Compound & Symmetry & Case & Method & Remark & Result & lab value \\
\hline
orthorhombic LiAg2Br3 & Cmmm & - & PBEsol & - & mean electron effective mass 0.21 electron masses & - \\
rock-salt NaCl & Fm-3m & (110) surface, 18.1 Å film & WC & doubtful: it includes the strain energy of another functional's geometry & surface energy 0.33 J/m² & NaCl (Fm-3m): surface energy = 0.3 J/m² (single crystal) \\
CsBC7 & Amm2 & neutral B vacancy, 36-atom cell & PBEsol & - & net spin moment of the cell 1 μB; largest spin moment on one atom 0.203 μB & - \\
orthorhombic SnSi3O8 & Cmmm & neutral Si vacancy defect (site 2 of 2), periodic cell with 24 atoms & PBE+D3 & doubtful: the moment doesn't fit the electron count, so bands are partly filled on this k-mesh & net spin moment of the cell 2.271 μB; largest spin moment on one atom 0.552 μB & - \\